formula & space group & case & method & remark & result \\
\hline
tungsten carbide (WC) & P-6m2, no. 187 & freestanding [2-1-10]-oriented nanowire, 0.43 nm in diameter,, 4 atoms per unit cell, composition W$_2$C$_2$ & RPBE on rescaled r2SCAN geometries & this method missed its lab check on elements' work functions; partly reconstructed from the ideal cut & Φ 4.34 eV \\
Ir3Si5 & P21/c & - & r2SCAN+rVV10//rev-vdW-DF2 & not checked against measurements & free energy of formation at 200 °C from harmonic phonons -0.651 eV per atom; free energy of formation at 300 °C from harmonic phonons -0.649 eV per atom; free energy of formation at 400 °C from harmonic phonons -0.647 eV per atom \\
amorphous In-Ga-Zn oxide (In:Ga:Zn = 4:2:3) & - & O atom (bonded to 1 In and 3 Zn at 1.98 to 2.18 Å), defect-free, quenched sample 1 & LAK on r2SCAN geometries & such values missed their lab check; a learned potential made the glass & oxygen-17 quadrupolar coupling C_Q -3.33 MHz \\
Nb2N & P-31m & Al on Nb's site, rich limits set by the pure elements or spontaneous vacancies, ignoring other compounds & optB86b-vdW on r2SCAN geometries & not checked against measurements & solution energy of Al under Nb-rich conditions, relative to bulk Al 1.30 eV; solution energy of Al under N-rich conditions, relative to bulk Al -0.27 eV \\
the gas-phase reaction SiMe3(NiPr2) → SiMe3(NHiPr) + propene & - & - & transition-state theory on CCSD(T)//PBE0-D3(BJ) & not checked against measurements & log10 of the HPL rate constant k∞ in s⁻¹ at 200 °C -18.2; log10 of the HPL rate constant k∞ in s⁻¹ at 300 °C -12.7; log10 of the HPL rate constant k∞ in s⁻¹ at 400 °C -8.9 \\
c-silicon & - & vacancy-Ge pair (V$_{\mathrm{Si}}$–Ge$_{\mathrm{Si}}$), spin-polarized, total moment 0 μB at charge state +2 and 1 μB at charge state +1 & HSE & such values missed their lab check & photoluminescence linewidth at 0 K for recombination of a conduction-band electron with the defect in charge state +2 0.05 eV \\
Si$_{0.5}$Ge$_{0.5}$(100)-(2×1) surface, each dimer atom capped by one H & - & etch step (*Si)2(*SiH)GeF + HF(g) + H2O(g) → (*Si)2GeF2 + *SiH2 + H2O(g) (HF breaking the Ge-Si dimer bond, with H2O as the proton's relay), reactant-state bonds at one Ge centre: r(Ge–F) = 1.76 Å, r(Ge–Si) = 2.40/2.41/2.45 Å, cell area = 1.22 nm² & RPBE//r2SCAN+rVV10 & not checked against measurements; one random arrangement of the alloy & co-adsorption energy of both molecules before reaction (negative if bound) -0.41 eV; energy of the separated products relative to the separated reactants -0.23 eV; reaction energy from the separated reactants to the adsorbed products, before desorption -0.21 eV; energy of the desorbed gaseous product relative to its adsorbed state -0.02 eV \\
Al2O3 on cation-terminated In0.5Ga0.5As(001) & - & O atom (bonded to 3 Al at 1.80 to 2.04 Å and 1 In at 2.15 Å; 4.6 Å from the defect's centre; 1.4 Å into the amorphous Al2O3 from the interface) at an O vacancy (charge +2; 4.5 Å into the amorphous Al2O3 from the interface) in a stack & PBEsol ΔSCF on HSE06 geometries & atoms' shifts narrowly missed their lab check; one small model of the interface; the alloy is an ordered stand-in & change in the same atom's O 1s binding energy on introducing the defect 1.22 eV; O 1s chemical shift due to initial-state effects, relative to the same atom in the defect-free system 1.17 eV; final-state relaxation contribution to the O 1s BE shift vs. the same atom with no defect 0.05 eV \\